hydroxylated α-cristobalite SiO2(101) (single silanols, 4.9 OH/nm²), band of the rock of CH3 bonded to N (the highest in wavenumber of 3 such; 3 modes per cell) at the reacting site before the step O-Mo(NMe2)3* → O-MoH(NMe2)2* + MeN=CH2 (earlier: Mo(NMe2)4 binds at O-H and loses NMe2 as HNMe2), 1.6 nm² cell by r²SCAN+rVV10 (remark: such values missed their lab check in r2SCAN+rVV10) → harmonic wavenumber of the band's lowest mode 1249 cm-1, harmonic wavenumber of the band's highest mode 1262 cm-1
OH–Si(111) with one OH on every atop site, band of the Si-O stretch of OH bonded to Si (mixed with the bend of OH bonded to Si; motion of the slab's own bonds; 5 modes per cell) at the reacting site after the step O-H* + HfCl4 → O-HfCl3* + HCl, 1.2 nm² cell by r²SCAN+rVV10 (remark: an idealized termination; the product may have lower forms) → harmonic wavenumber of the band's lowest mode 799 cm-1, harmonic wavenumber of the band's highest mode 839 cm-1, harmonic wavenumber (as seen by a field normal to the surface) 832 cm-1, harmonic wavenumber (as seen by a field parallel to the surface) 805 cm-1